Simulation summary

ordered TiSi0.5Ge0.5 (space group C2/m, monoclinic), +1% biaxial strain in the (001) plane
functional: r²SCAN
density of states within about 0.2 eV of the Fermi level: 0.540 states/eV per atom
energy relative to the unstrained cell: 2.064 meV/atom
mean in-plane stress, positive in tension: 2.298 GPa

zinc-blende mercury(II) telluride
functional: r2SCAN+D4
remark: doubtful: it includes the strain energy of another functional's geometry
energy relative to the P3121 structure: -25.55 meV/atom